Computed values

Mg4O8PbSi (No. 156) by r2SCAN (remark: doubtful) => hole mass (harmonic mean over directions) 4.763 m_e
CaPdZn (No. 74) by r2SCAN => formation energy -0.60 eV per atom